First-principles data

| Compound | Symmetry | System | Theory | Result |
|---|---|---|---|---|
| cinnabar CdTe | - | substitutional calcium on the cadmium site (CaCd), 1 in every 12 substituted | HSE06 | substitution energy -2.09 eV |
| TaNb2N3 | P-3m1 | neutral tantalum vacancy (VTa), 48-atom supercell | MS1 | DOS near EF (about ±0.4 eV) 0.223 states/eV per atom |
| CdHg2S3 | I-4m2 | (100) surface, 8.3 Å film | Stillinger-Weber (force field) | surface energy σ 0.75 J/m² |
| Rb2KAt3 (11-20) surface | P-3m1 | film thickness 10.4 Å | r2SCAN | valence band maximum below the vacuum level 5.31 eV |
| HfTa3WC5 (110) surface | I4mm | film thickness 4.5 Å | PBEsol | electron work function 3.50 eV |
| Mg15Si | P-6m2 | neutral magnesium vacancy (VMg) (site 2 of 5), 48-atom supercell | r2SCAN | mean radial displacement of the defect's first coordination shell (positive outward) -0.036 angstrom; largest displacement of a host atom 0.119 angstrom |
| Y2Co3Ge | R-3m | - | PBEsol | DOS near EF (about ±0.4 eV) 1.113 states/eV per atom |
| Fe2Co (11-20) surface | P-3m1 | film thickness 7.9 Å | v2-sregTM | magnetization M 2.40 μB/atom |